With r2SCAN, we obtain for HfWN2 (P-6) an energy of formation of -1.20 eV/atom.
Calculations on TiReSSe3 (P3m1) (on the lattice of NbReSSe3) with PBE+D3(BJ) yield a density of states within about 0.2 eV of the Fermi level of 0.638 states/eV per atom, a spin polarisation near the Fermi level of 11.02 % and a largest spin moment on one atom of 0.266 μB.
With PBEsol, we obtain for LaAuO₂ (R3̄m) (at a pressure of 10 GPa) a lattice constant a of 3.730 Å, a lattice constant c of 17.41 Å, a density of 8.739 g/cm³ and a mean distance to the nearest neighbour of 2.054 Å.
Calculations on BaCaYSbO₆ (F4̄3m) with PBE yield a calculated smallest direct gap of 3.515 eV.
Calculations on Cu3Au-type Ni₃Pt with PBE yield a density of states within about 0.2 eV of the Fermi level of 1.612 states/eV per atom, a spin polarisation near the Fermi level of -73.89 %, a shear modulus (Hill average) of 86.81 GPa, a Young's modulus (Hill average) of 226.7 GPa, an elastic constant C11 of 264.4 GPa and an elastic constant C12 of 159.5 GPa.
With PBE, we obtain for KLiTa₂O₆ (R32) (remark: without LO-TO splitting) a top optical phonon of 903 cm-1.
With PBEsol, we obtain for Cs₂LiAlH₆ (Fm3̄m) a calculated band gap of 2.08 eV.
Calculations on Ta₃AlC₂ MAX phase (uniaxial [0001] strain of -1.5%) with PBEsol yield a density of states within about 0.4 eV of the Fermi level of 0.213 states/eV per atom, an energy relative to the unstrained cell of 3.257 meV/atom and a uniaxial stress, positive in tension of -5.130 GPa.